At the DFT (r2SCAN) level, AgCuCdGeSe4 (I-4) (remark: doubtful: the gap is so narrow that the bands may be crossed or inverted) shows a theoretical band gap of 0.12 eV.
According to SOGGA, AgIn2Sn2 (Fmm2) has a theoretical band gap of 0.00 eV.